YAgZnGa2 (space group I-4m2, No. 119) / r2SCAN meta-GGA / states at the Fermi level per eV per atom of its element (Y 4d): 0.66 / states at the Fermi level per eV per atom of its element (Ag 4d): 0.062 / states at the Fermi level per eV per atom of its element (Zn 3d): 0.012 / states at the Fermi level per eV per atom of its element (Ga 4s): 0.036 / states at the Fermi level per eV per atom of its element (Ga 4p): 0.32
SrReH9 (space group P6_3/mmc, No. 194) / r2SCAN meta-GGA / elastic constant (C11): 64.3 GPa / elastic constant (C12): 21.6 GPa / elastic constant (C13): 23.5 GPa / elastic constant (C33): 90.2 GPa / elastic constant (C44): 17.2 GPa